Calculated properties

- SrZnOTe (R3m): r²SCAN energy of formation -1.8 eV/atom
- HfTi2O (Cmmm): r²SCAN energy of formation -1.6 eV/atom
- Sr3CaO4 (#221): r²SCAN energy of formation -3.0 eV/atom
- Fe2TiO5 (Cmcm): r2SCAN+U energy of formation -2.3 eV/atom; vs measured: formation enthalpy -2.2717 eV/atom (pseudobrookite, 298 K)
- HfZr7O12S4 (#4): r²SCAN energy of formation -3.2 eV/atom
- RbErO2 (R-3m): r2SCAN0 energy of formation -3.0 eV/atom
- Cs6Pt7Ge7 (#174): vdW-DF3-opt2 energy of formation -0.3 eV/atom
- K3Mo4O12 (#229): r²SCAN energy of formation -2.2 eV/atom
- W7N (#87): r²SCAN energy of formation 0.1 eV/atom
- YReCo (#74): r²SCAN energy of formation -0.1 eV/atom
- Mg2HgCdZn2As4 (#110): r²SCAN energy of formation -0.3 eV/atom
- KIrSe2 (#166): r2SCAN+rVV10 energy of formation -0.8 eV/atom
- LiMoOBrF4 (#1): rev-vdW-DF2 energy of formation -2.3 eV/atom
- ZnAl4ON4 (Cmc21): r²SCAN energy of formation -1.7 eV/atom
- Li2Cd3Te4 (#215): r2SCAN+rVV10 energy of formation -0.7 eV/atom
- Ni4SiP7 (R3): r²SCAN energy of formation -0.4 eV/atom
- rock-salt GaTe (Fm-3m): r2SCAN+rVV10 energy of formation -0.2 eV/atom; vs measured: GaTe (C2/m): formation enthalpy -78.8 kJ/mol (298 K, calorimetry)
- Mg3BiN (P63/mmc): r²SCAN energy of formation -0.6 eV/atom
- In3Ga3TeSe5Cl6 (P-1): HSE06 energy of formation -0.9 eV/atom
- antimony phosphide (#225): r²SCAN energy of formation 0.2 eV/atom
- SiB4As3 (#215): r²SCAN energy of formation 0.0 eV/atom
- CdSn3GeTe4Se (#156): r2SCANh energy of formation -0.3 eV/atom
- Ge4SeS7 (#9): optB86b-vdW energy of formation -0.3 eV/atom
- garnet Li3La3Te2O12: HSE06 energy of formation -2.4 eV/atom
- HfTi2Nb4Mo (#166): r²SCAN energy of formation 0.0 eV/atom
- Ta4Os2C (Fd-3m): r²SCAN energy of formation -0.5 eV/atom
- silicon ditelluride (#194): vdW-DF3-opt2 energy of formation 0.2 eV/atom
- BaCd(O2)2 (P21/c): r2SCANh energy of formation -1.3 eV/atom
- SbPo2Te2 (#166): rev-vdW-DF2 energy of formation 0.0 eV/atom
- Ga4Al2P4S3 (#31): r2SCANh energy of formation -0.8 eV/atom
- CsKGa2O4 (#61): r2SCAN+rVV10 energy of formation -2.0 eV/atom
- PdAu3H (P4/nmm): r²SCAN energy of formation 0.0 eV/atom